According to r²SCAN+SOC, HfPb in Cmcm has a density of electronic states g(E) within roughly 0.2 eV on either side of the Fermi level of 0.496 states/eV per atom and a Fermi-surface average of v<sub>F</sub> of 2.946 10⁵ m/s.
At the PBEsol level, LiZr3 in Pmmn shows an enthalpy of formation of 0.2 eV/atom.
At the PBEsol level, orthorhombic N<sub>2</sub>SiZn in Pna2<sub>1</sub> (under +1.8% shear between [001] and [100]) shows a calculated minimum direct band gap of 3.590 eV.
At the MS1 level, cubic BaMgO<sub>6</sub>SrW in F-43m (pressure: 7.5 GPa) shows an atomic volume of 12 A^3/atom.
At the LDA level, tetragonal BBaIr<sub>2</sub>P in I4mm shows a density of electronic states g(E) within roughly 0.2 eV on either side of the Fermi level of 0.241 states/eV per atom.
According to SOGGA, cubic HfIr<sub>2</sub>Mg in Fm-3m (remark: without LO-TO splitting) has a top zone-centre optical mode of 322 cm^-1.
According to HSE06, rhombohedral CdCrF<sub>6</sub> in R-3 (in the ZnCrF<sub>6</sub> lattice) has a lowest optical phonon frequency at Γ (imaginary shown as negative) of 124.6 cm^-1.
According to r2SCAN, tetragonal CoSn<sub>2</sub> in I4/mcm has a room-temperature resistivity of 13 uOhm cm.
According to PBEsol, orthorhombic Na<sub>2</sub>S<sub>2</sub>Se<sub>2</sub>SiZn in Fmm2 has an atomic volume of 24 A^3/atom.
At the r²SCAN+rVV10 level, trigonal SSe<sub>3</sub>SnTi in P3m1 (pressure: 1.5 GPa) shows a calculated electronic band gap of 0.3 eV.
At the r2SCAN level, rhombohedral CNi<sub>3</sub> (+2% [11-20] uniaxial strain, lateral dimensions fixed) shows a density of electronic states g(E) within roughly 0.2 eV on either side of the Fermi level of 0.627 states/eV per atom, a strain energy E<sub>s</sub> of 3.406 meV atom⁻¹ and a σ (uniaxial, tension positive) of 5.577 GPa.
At the HSE06 level, hexagonal PtSiTa in P6<sub>3</sub>mc shows a calculated electronic band gap of 0.0 eV.